Computed values

Calculations on Ga₄Al₂N₅P in Cm, monoclinic (at 4 gigapascals) with HSE06 hybrid DFT yield a computed direct band gap of 1.136 eV and a median ħω of optical transitions of 7.952 eV.